[r2SCAN+rVV10] single Sb atom on suspended monolayer h-BN with a six-atom nanopore (one ring missing), landing site, 66 atoms in the sheet supercell: HOMO energy referenced to vacuum at the atom-bearing face = -5.23 eV, LUMO energy referenced to vacuum at the atom-bearing face = -3.69 eV
[ωB97M-V//ωB97X-D3(BJ)] gas-phase dissociative attachment (e + BH₂(NH₃) → NH₃ + BH₂⁻) (remark: not checked against measurements; a ground state's spin is unsure): thermochemical threshold at 0 K = 1.03 eV